First-principles data

Calculations on Na2TeCl5 (space group Cmcm) with r2SCAN+rVV10 yield a permittivity at 633 nm (ε1) of 2.0 and a permittivity at 633 nm (ε2) of 0.16.

Calculations on BaLaRh4 (space group F-43m) with r²SCAN yield a permittivity at 633 nm (ε1) of -11 and a permittivity at 633 nm (ε2) of 20.

With r²SCAN, we obtain for Au2NiAl (space group P4/mmm) a permittivity at 633 nm (ε1) of 7.6 and a permittivity at 633 nm (ε2) of 19.

Calculations on Mg6Ga10Al (space group P-31m) with r²SCAN yield a permittivity at 633 nm (ε1) of -38 and a permittivity at 633 nm (ε2) of 25.

With r²SCAN, we obtain for Sc8Ru2Pt (space group Imm2) a permittivity at 633 nm (ε1) of 4.1 and a permittivity at 633 nm (ε2) of 20.

Calculations on WC-type ZrS with r²SCAN yield a permittivity at 633 nm (ε1) of 7.8 and a permittivity at 633 nm (ε2) of 21.

With r²SCAN, we obtain for MgHf (space group P4/nmm) a permittivity at 633 nm (ε1) of -0.88 and a permittivity at 633 nm (ε2) of 30.

With r²SCAN, we obtain for ScPdZnGa (space group F-43m) a permittivity at 633 nm (ε1) of -2.8 and a permittivity at 633 nm (ε2) of 20.

Calculations on Co4ZnGe6 (space group I-42m) with r²SCAN yield a permittivity at 633 nm (ε1) of 13 and a permittivity at 633 nm (ε2) of 15.

Calculations on Sr2Pd5Ga4 (space group Fmmm) with r²SCAN yield a permittivity at 633 nm (ε1) of -7.6 and a permittivity at 633 nm (ε2) of 12.

With r²SCAN, we obtain for ZrPtZnIn (space group F-43m) a permittivity at 633 nm (ε1) of 3.9 and a permittivity at 633 nm (ε2) of 15.

Calculations on TiNb4Mo (space group P-3m1) with r²SCAN yield a permittivity at 633 nm (ε1) of -3.8 and a permittivity at 633 nm (ε2) of 18.